DFT results

In$_3$AgLa$_2$ in P3m1
functional: PBEsol
Poisson's ratio (Voigt–Reuss–Hill average): 0.253
longitudinal sound velocity v$_l$ (polycrystalline): 3.795 km s⁻¹
aggregate shear-wave velocity V$_S$: 2.182 km s⁻¹
Debye temperature (elastic): 241.6 K

V$_4$NbTi in F$\bar{4}$3m
functional: PBEsol
Poisson's ratio (Voigt–Reuss–Hill average): 0.446
longitudinal sound velocity v$_l$ (polycrystalline): 5.599 km s⁻¹
aggregate shear-wave velocity V$_S$: 1.749 km s⁻¹
Debye temperature (elastic): 243.2 K

CuNi$_4$Sc in F$\bar{4}$3m
functional: PBEsol
Poisson's ratio (Voigt–Reuss–Hill average): 0.291
longitudinal sound velocity v$_l$ (polycrystalline): 6.107 km s⁻¹
aggregate shear-wave velocity V$_S$: 3.314 km s⁻¹
Debye temperature (elastic): 479.7 K

Ru$_2$Nb in Fd$\bar{3}$m
functional: HSE06
Poisson's ratio (Voigt–Reuss–Hill average): 0.339
longitudinal sound velocity v$_l$ (polycrystalline): 6.322 km s⁻¹
aggregate shear-wave velocity V$_S$: 3.124 km s⁻¹
Debye temperature (elastic): 422.3 K